DFT results

- Te2O3F2 (P-1): PET-MAD-S 1.6+D3(BJ) (machine-learned potential) frequency of the lowest Γ-point optical mode (negative values denote imaginary frequencies) 76.99 cm⁻¹
- ScSnTe (P4/nmm), (001) biaxial strain, ε∥ = +1%, ε⊥ = 0: GGA-PBEsol frequency of the lowest Γ-point optical mode (negative values denote imaginary frequencies) 41.02 cm⁻¹
- Ta3NbAs4S4 (Pm): GGA-PBEsol frequency of the lowest Γ-point optical mode (negative values denote imaginary frequencies) 54.63 cm⁻¹
- Cd2HgBe2Se5 (R3m): HSE frequency of the lowest Γ-point optical mode (negative values denote imaginary frequencies) 24.25 cm⁻¹
- NiGaP (F-43m): BLYP frequency of the lowest Γ-point optical mode (negative values denote imaginary frequencies) 175.7 cm⁻¹
- Sb3Se2 (R-3m): WC frequency of the lowest Γ-point optical mode (negative values denote imaginary frequencies) 45.80 cm⁻¹
- IrPtCu (P4/nmm): HSE frequency of the lowest Γ-point optical mode (negative values denote imaginary frequencies) 78.30 cm⁻¹
- KAlSbH (R3m), biaxial ε∥ = +1%, (0001) plane: r²SCAN frequency of the lowest Γ-point optical mode (negative values denote imaginary frequencies) 83.40 cm⁻¹, mean high-frequency relative permittivity 6.120, direction-averaged n(0) 2.474, extraordinary minus ordinary refractive index -0.650